DFT results

Formula & Space group & Theory & Density [g/cm^3] & Signed distance to the hull of all other phases (positive above) [meV atom⁻¹] & DOS at the Fermi level [per eV per atom] \\
\hline
NdCu9Sn4 & I4/mcm & DFT-r2SCAN & 8.76 & 0 & 0.22 \\